{"formula": "amorphous oxide with a metal composition of In:Ga:Zn = 4:1:1", "case": "O atom (bonded to 5 In; 2.71 Å from the defect) at interstitial H (charge -1; as H on metal; nearest metals Ga at 1.6 Å, In at 2.0 Å, In at 3.1 Å, In at 3.3 Å and In at 3.4 Å)", "xc": "r²SCAN", "remark": "such values missed their lab check; a learned potential made the glass; usually not the lowest form at this charge; includes a lasting rearrangement of the glass", "¹⁷O quadrupolar coupling constant C_Q [MHz]": 1.60, "quadrupolar asymmetry": 0.83}
{"formula": "amorphous In-Zn oxide (In:Zn = 5:1)", "case": "O atom (bonded to 4 In; 3.87 Å from the defect) at an O vacancy holding one H (charge +1; as H on metal; the missing O was bonded to 2 In and 2 Zn; nearest metals Zn at 1.9 Å, In at 2.2 Å, In at 2.3 Å, Zn at 2.7 Å and In at 3.8 Å)", "xc": "r²SCAN", "remark": "such values missed their lab check; a learned potential made the glass", "¹⁷O quadrupolar coupling constant C_Q [MHz]": 2.40, "quadrupolar asymmetry": 0.40}